Q: What does r2SCAN give for trigonal Al<sub>3</sub>GeS<sub>2</sub>(0001) in P3m1?
A: The γ<sub>surf</sub> is 0.03 J/m^2.

Task: estimate the r2SCAN result for tetragonal Hf<sub>2</sub>TiOs<sub>2</sub>Pd<sub>2</sub>(001) in I4/mmm.
Answer: γ<sub>surf</sub> 1.73 J/m^2

Q: What does r2SCAN give for the (010) surface of kyanite (Al2SiO5) in P-1?
A: The γ<sub>surf</sub> is 1.22 J/m^2.

Task: estimate the r2SCAN+rVV10 result for tetragonal scheelite bismuth orthovanadate(114) in I4<sub>1</sub>/a.
Answer: γ<sub>surf</sub> 0.70 J/m^2

Task: estimate the r2SCAN result for monoclinic BaRh<sub>2</sub>Se<sub>4</sub>(12-2) in P2<sub>1</sub>/m.
Answer: γ<sub>surf</sub> 0.55 J/m^2

Task: estimate the r2SCAN result for rhombohedral Cu<sub>6</sub>Si(10-17) in R-3m.
Answer: γ<sub>surf</sub> 1.48 J/m^2

Q: What does r2SCAN give for the (001) surface of BaSrPd2B2N2 in P4/nmm?
A: The γ<sub>surf</sub> is 0.29 J/m^2.

Task: estimate the r2SCAN result for a (310) slab of tetragonal MgSO<sub>4</sub> (magnesium sulphate) in I4<sub>1</sub>/amd.
Answer: γ<sub>surf</sub> 0.46 J/m^2

Task: estimate the r2SCAN result for the (010) surface of BiBO3 in P212121.
Answer: γ<sub>surf</sub> 0.55 J/m^2

Q: What does r2SCAN give for orthorhombic HfZr<sub>3</sub>O<sub>6</sub>(110) in Cmm2?
A: The γ<sub>surf</sub> is 1.87 J/m^2.

Task: estimate the r2SCAN+rVV10 result for a (1-10) slab of triclinic Sm<sub>2</sub>SiO<sub>4</sub>(SeO<sub>4</sub>) in P-1.
Answer: γ<sub>surf</sub> 0.66 J/m^2

Q: What does RPBE give for tetragonal KNi<sub>10</sub>Ge<sub>5</sub>(001) in P4/m (NM calculation)?
A: The γ<sub>surf</sub> is 0.31 J/m^2.